Computed values

SrPb2Te3 (space group C2/m); HISS; calculated electronic band gap: 1.86 eV
(100)-oriented CoPt surface (space group P4/nmm, no. 129), 10.7 Å thick layer; HSE (remark: doubtful: the cells may be in different spin or electronic states, so their differences needn't come from the stated change); magnetic moment: 1.27 μ_B/atom
Hf$_{5}$ZrAlAs$_{2}$ (space group Amm2, no. 38); HSE; atomic volume: 19.7 Å³/atom
Tl$_{5}$Te$_{2}$Br (space group I4/mcm, no. 140), neutral Tl antisite on the Te site (Tl$_\text{Te}$), 32-atom host supercell, chemical potentials taken from the elemental phases; GGA-PBEsol; ΔE$_{f}$: 1.93 eV